At the r²SCAN level, the Ca-Au-Al compound CaAu2Al in P63/mmc shows a resistivity ρ at 300 K of 14.3 uOhm cm.